Simulation summary

crystal	symmetry	case	experiment	functional	result
coesite (silicon(IV) oxide)	C2/c, #15	ε_biax = +2% in the (100) plane	unstrained SiO2 (coesite, C2/c): refractive index 1.59 (at 589 nm, single listed index)	G0W0+BSE	589 nm reflectivity 5.306 %; real part of the complex refractive index at 589 nm 1.599; real part of the complex refractive index at 193 nm 1.754; optical extinction coefficient at a wavelength of 193 nm 0.000
Hf₃Si₅Ge	C2, #5	in the Ti₃Si₅Ge lattice	-	HSE06	calculated Eg 0.00 eV
Ta₄MnRu	Pmmn, #59	-	-	PET-OMat-S (machine-learned potential)	mean atomic volume 16.2 Å^3/atom
Zn₇CuO₈	P4/mmm, #123	-	-	PBEsol+DMFT	long-time d-shell moment in the paramagnet (maximum over sites) 0.923 Bohr magnetons; maximum instantaneous local moment of a d shell 0.962 Bohr magnetons